Crystal; Space group; Case; Method; r2SCAN molecular adsorption energy of N₂ [eV]
NiAs-type NbS; P63/mmc; (10-10) surface; r2SCAN; -0.85
Ti₆Ba₂O₁₃; C2/m, #12; (20-1)-oriented surface; r2SCAN; -0.55
Al₁₁Mn₄; P-1, #2; (001)-oriented surface; r2SCAN; -0.40
PtMgSm; P-62m, #189; (11-20)-oriented surface; r2SCAN; -1.42
Sn₂Zr; Fddd, #70; (131)-oriented surface; r2SCAN; -1.02
ScPd2; Fddd; (131) surface; r2SCAN; -0.41
Ga₂Y₄N; I4/mmm, #139; (001)-oriented surface; r2SCAN; -1.00
SnHfCu₂; Fm-3m, #225; (110)-oriented surface; r2SCAN; -0.84
SrGa2; P6/mmm; (10-11) surface; r2SCAN; -0.22
AlFe₂Dy; P-3m1, #164; (10-10)-oriented surface; r2SCAN; -1.64
Heusler GaTaCo₂; -; (110)-oriented surface; r2SCAN; -1.59
La2AgSi3; Fmmm; (111) surface; r2SCAN; -0.73
antiperovskite InPr₃N; Pm-3m, #221; (100)-oriented surface; r2SCAN; -2.01
lanthanum(III) sulfide; Pnma, #62; (100)-oriented surface; r2SCAN; -0.22
OsNb₅; Cmmm, #65; (001)-oriented surface; r2SCAN; -2.73
Zn₂Mg₆Ca; P-31m, #162; (0001)-oriented surface; r2SCAN; -0.13